Simulation summary

compound, symmetry, case, method, remark, result
w-aluminium nitride, -, "Mg-vacancy pair (Mg_Al–V_N), charge -1, spin 1/2, about Cs symmetry, nucleus: Al with 3 N at 1.90 to 1.94 Å, 3.12 Å from the atom with the most spin, mean of 2 alike", DD-PBE0 on HSE06 geometries, -, ²⁷Al C_Q 5.44 MHz; integrated spin magnetization in the atom's Voronoi volume 0.134 electrons
wurtzite-structure AlN containing 4.17 at.% gallium and 4.17 at.% yttrium relative to total cations, -, "stress-free, single Al44Ga2Y2N48 special quasirandom structure, collective polarization reversal through the hexagonal-BN-like intermediate", PBEsol, -, "c-axis spontaneous polarization, half the polarization change on switching 130.3 μC/cm²"
PF3 adsorbate on the Si-terminated (011) surface of IrSi (axis setting b < a < c) precovered with 16.5 Si atoms per nm², -, slab cell with a surface area of 1.57 nm², rev-vdW-DF2, this method missed its lab check on clean surfaces; it binds differently on the clean surface, ΔΔE_ads vs. clean surface (positive = weaker binding) 0.99 eV
F-43m CdTe containing 9.0×10²⁰ cm⁻³ of P_Te defects (6.25% of Te sites), -, "neutral dopant repeated periodically, cell clamped at the dopant-free r2SCAN+rVV10 lattice, SO coupling ignored", r²SCAN, not checked against measurements, dopant-induced VB edge shift (host-core reference) 0.078 eV; Bloch character retained by the valence band edge 96 %; atom-projected weight of P at the valence band edge E_V 6.5 %; ΔE_C on doping (host-core aligned) 0.029 eV; retained spectral weight at the conduction band minimum (CBM) 99 %; P contribution to the conduction band minimum 3.3 %
the reaction Ir(MeCp)(chd)* → Ir(MeCp)* + chd* on Ir(111) precovered with 3.7 NH per nm², -, "1.61 nm² cell, chd: 1,3-cyclohexadiene", RPBE//rev-vdW-DF2, "the layer has a lower arrangement that the search missed; the search may have missed a lower arrangement of the layer; the path may rise further; only an estimate, as no saddle converged; the reactant is unbound in this method, so this means little", activation barrier relative to the adsorbed reactant 1.32 eV
gas-phase abstraction Ru(EtCp)2 + F → Ru(cyclo[C(CHCH3)CHCHCHCH])(EtCp) + HF, -, -, PBE0-D3(BJ)//ωB97X-D3(BJ), the same calculation in ωB97M-V missed its lab check on transition metals' reaction enthalpies, enthalpy of reaction at 298 K -188.4 kJ mol⁻¹
amorphous phase of Zr2Al2O7, -, "one Ar atom, guest in the most stable position of one cell, its centre 1.58 Å from the nearest atom of the empty glass, nearest guest–host pair Ar–O at 2.54 Å", r²SCAN on r²SCAN+rVV10 geometries, not checked against measurements; a learned potential made the glass; bonds of the glass change, energy of solution from the gas phase (negative if energetically favourable) 2.44 eV
Ce-alloyed polar Pca2₁ HfO2 with Ce on 12.5% of cation sites, -, "film orientation (001), biaxial strain +2%, one Hf28Ce4O64 SQS, switching path: uniform, via Pbcm, oxygen through the cation planes", r²SCAN+rVV10, -, V‡ per cation site 33.88 Å³; theoretical bandgap energy (at the transition state) 1.92 eV
α-Al2O3, R-3c, "Ge on Al's site next to Si on Al's site, charge -1, spin 1/2, about C3 symmetry, nucleus: Al with 6 O at 1.87 to 2.07 Å, 2.87 Å from the atom with the most spin", r²SCAN on HSE06 geometries, this charge is never the stable one, ²⁷Al C_Q 3.50 MHz; integrated spin magnetization in the atom's Voronoi volume 0.065 electrons
monolayer HfS2 on a polar monolayer of CuBiP2S6, -, "√3×√3 on 1×1 cells, rotated by 30°, the polar layer strained to fit, the polar layer's dipole towards HfS2, which lies on its side with the Cu", HSE06 on r²SCAN+rVV10 geometries, not checked against measurements, theoretical bandgap energy 1.48 eV
fourth transition state in the aqueous cleavage of the Ga-O bond of Ga(OH)2(H2O)-OSi(OH)3 (a cluster model of a silicate of Ga) by H3PO4, -, "3 further explicit waters, etchant at 1 mol/L, a path on which the metal first binds the new group; at this point: Ga-O breaks", B3LYP-D4/C-PCM, -, r(Ga–O_leaving) 2.819 Å; imaginary frequency magnitude 44 1/cm
chlorine-passivated Si(100)-2×1 surface with a single Cl on every dimer atom, -, "surface Si atom (bonded to 3 Si, and to O of the adsorbate; 1.8 Å below the adsorbate-free surface's top heavy atom) beside reacted Ti(OMe)4 (turned into C4H12ClO4Ti (with Cl from the slab, on Si)), surface coverage 0.85 nm⁻²", r²SCAN on r²SCAN+rVV10 geometries, other products may be lower, "ground-state q_Bader(Si) 0.91 e; Bader charge on Si in the core-hole state, including the charge of the hole -0.23 e"
vertically stacked bilayer of ZrSSe over SnSe2 (ZrSSe ordered Se-Zr-S from below) at the midway point between AbC AbC and AbC BcA stacking, -, "stacking listed bottom to top, anions in uppercase, layers strained to a common in-plane lattice constant", LDA, not checked against measurements, energy difference ΔE from the AbC AbC configuration 30.78 meV per unit cell; d_int (distance between the layers' facing atomic planes) 2.967 Å; electrostatic potential step Δφ across the slab (vacuum above minus below) 59.0 mV
monoclinic zirconium oxide, -, "C substitutional on O (C_O), O site, CN = 4 (Zr), d_avg = 2.21 Å, M = 1 μB (q = +1), 0 μB (q = 0), metastable at q = +1", r²SCAN, one charge is never the lowest (negative U); this method missed its lab check, E(0/+) - E_VBM 2.12 eV; E_CBM - E(0/+) 2.03 eV
HfZrO4 (hafnium zirconate), "Pc, no. 7", "F-Ta pair (F_O–Ta_Hf), atomically ordered alloy, global-minimum geometry for each charge state q", DD-r²SCAN, the pair may not be bound; the supercell may bias an open shell's anisotropy; not checked against measurements, "lowest eigenvalue of the elastic dipole tensor in charge state +1, with the Fermi level at the VBM (positive for lattice expansion) -5.8 eV; median eigenvalue of P_ij for q = +1 and E_F = E_v (positive = lattice expansion) 0.2 eV; largest eigenvalue of the defect force-dipole tensor at charge +1, with the Fermi level at the valence band edge (positive when the defect expands the lattice) 1.1 eV"
freestanding 2H-phase WS2 monolayer with one S atom replaced by F under 4% in-plane biaxial tension, -, -, r²SCAN+rVV10, not checked against measurements, neutral formation energy from F2 gas and α-S -0.16 eV